First-principles data

Task: estimate the PBEsol result for indium substituting for aluminum (InAl) (site 1 of 3) in Y<sub>2</sub>IrPt<sub>3</sub>Al<sub>4</sub> in P-4m2, no. 115 (substituted fraction x = 1/16).
Answer: electronic DOS in a window of about ±0.4 eV centered on the Fermi energy 0.536 states/eV per atom

Task: estimate the PBEsol result for a neutral vacant iridium site (VIr) in CuIrCl<sub>6</sub> in C2/m, no. 12 (32-atom simulation cell).
Answer: electronic DOS in a window of about ±0.4 eV centered on the Fermi energy 1.004 states/eV per atom, M<sub>tot</sub> per cell 0.001 μ_B and highest spin moment of any atom 0.017 μ_B

Q: What does r²SCAN+D3(BJ) give for Pt<sub>3</sub>TeSe<sub>3</sub>S<sub>2</sub> in Cm, no. 8?
A: The electronic DOS in a window of about ±0.4 eV centered on the Fermi energy is 0.198 states/eV per atom and the enthalpy of mixing ΔH<sub>mix</sub> from the Cm end members Pt<sub>3</sub>TeS<sub>5</sub> and Pt<sub>3</sub>TeSe<sub>5</sub> is 7.498 meV per atom.

Q: What does LDA give for boron substituting for carbon (BC) (site 2 of 2) in Si<sub>7</sub>C in Cm, no. 8 (substituted fraction x = 1/4)?
A: The electronic DOS in a window of about ±0.4 eV centered on the Fermi energy is 0.106 states/eV per atom.

Task: estimate the PBEsol result for gallium substituting for arsenic (GaAs) in Ni<sub>5</sub>SiAs in P4/mmm, no. 123 (substituted fraction x = 1/4).
Answer: electronic DOS in a window of about ±0.4 eV centered on the Fermi energy 0.423 states/eV per atom

Task: estimate the HSE06 result for scandium substituting for tantalum (ScTa) (site 1 of 4) in Ta<sub>5</sub>Nb<sub>2</sub>MoC<sub>8</sub> in C2/m, no. 12 (substituted fraction x = 1/10).
Answer: electronic DOS in a window of about ±0.4 eV centered on the Fermi energy 0.266 states/eV per atom

Q: What does BEEF-vdW give for Y<sub>6</sub>ZnTe<sub>2</sub> in P-62m, no. 189?
A: The electronic DOS in a window of about ±0.4 eV centered on the Fermi energy is 1.268 states/eV per atom.

Q: What does HSEsol give for Zn substituting for Nb (12-fold site) in Nb3B2 in P4/mbm (1 in 18)?
A: The electronic DOS in a window of about ±0.4 eV centered on the Fermi energy is 0.251 states/eV per atom.

Task: estimate the HISS result for a neutral vacant phosphorus site (VP) in Zr<sub>4</sub>PN<sub>2</sub> in Cmcm, no. 63 (28-atom simulation cell).
Answer: electronic DOS in a window of about ±0.4 eV centered on the Fermi energy 0.351 states/eV per atom

Q: What does HSEsol give for sulfur substituting for nitrogen (SN) in HfTiN in P3m1, no. 156 (substituted fraction x = 1/9)?
A: The electronic DOS in a window of about ±0.4 eV centered on the Fermi energy is 0.445 states/eV per atom.

Q: What does r²SCAN+SOC give for a 2D sheet of NbS<sub>2</sub>?
A: The electronic DOS in a window of about ±0.4 eV centered on the Fermi energy is 0.514 states/eV per atom.

Q: What does MS-B86bl give for Ca<sub>6</sub>InO<sub>8</sub> in Fm-3m, no. 225?
A: The electronic DOS in a window of about ±0.4 eV centered on the Fermi energy is 0.530 states/eV per atom.